DFT results

Compound; Case; Functional; Remark; net spin within the atom's Voronoi cell [electrons]
baddeleyite-type hafnium dioxide; complex of hafnium-site tungsten and an oxygen interstitial, charge +1, spin 1/2, about C1 symmetry, nucleus: Hf with 8 O at 2.02 to 2.48 Å, 2.17 Å from the atom with the most spin; DD-PBE0 on HSE06 geometries; this charge is never the stable one; -0.013